compound; case; method; remark; shortest Hf–O bond length [Å]; maximum Hf–O bond length [Å]; Hf–C(ads) bond length [Å]; Hf–F(ads) bond length [Å]
pristine monoclinic HfO2(001); "surface Hf atom (bonded to 4 O, and to C and F of the adsorbate; 0.8 Å below the adsorbate-free surface's top heavy atom) beside intact adsorbed hexafluorobutadiene, 0.95 nm⁻² coverage"; r2SCAN+rVV10; "the surface is metastable, as it has a lower form; at best metastable, as a reacted form is lower; a bond of the surface opens"; 1.92; 2.21; 2.36; 2.43